Calculated properties

BaYNiO4 [P4/mmm] | r2SCAN+U | formation enthalpy: -2.51 eV atom⁻¹
triclinic BiAsS3 [P1] | r2SCAN+rVV10 | net magnetization: 0.00 μ_B/atom
monoclinic SrNiIn2O5 [C2/m] | r2SCAN+U | volume: 12.5 Å^3/atom
triclinic Ag2Ta2Se5 [P1] | r2SCAN+rVV10 | net magnetization: 0.00 μ_B/atom